Simulation summary

FePd₄Au (space group #47) / r2SCAN / N(E) within ~0.4 eV of EF 0.727 states/eV per atom / spin polarization near the Fermi level -36.45 % / largest atomic spin magnetic moment 3.523 Bohr magnetons